Computed values

DFT-PBE run on monoclinic Hf₂Sn₂S₅O₃ (Cm) (remark: doubtful: the cell and its end members may not have kept one structure) finished: E_mix (ref. HfSnO₄ and HfSnS₄, both P-421m) = 83.64 meV/atom
SevenNet-l3i5 (machine-learned potential) run on monoclinic HfSnSO₃ (Cm) (remark: doubtful: the cell and its end members may not have kept one structure) finished: E_mix (ref. HfSnO₄ and HfSnS₄, both P-421m) = 115.1 meV/atom